With r2SCAN+rVV10, we obtain for C18H14Cl4N2O6 in P-1, triclinic a stiffness matrix element C45 of -7.4 GPa, a stiffness matrix element C46 of -10.1 GPa and a stiffness matrix element C56 of 8.3 GPa.

Calculations on TiNa2Cs2Te4 in C222, orthorhombic with r2SCAN+rVV10 yield an energy above the ground-state hull of 13 meV per atom, a cohesive energy (E_coh) of 3.21 eV per atom, a crystallographic density Dx of 3.88 g/cc and a formation energy with SOC of -1.117 eV per atom.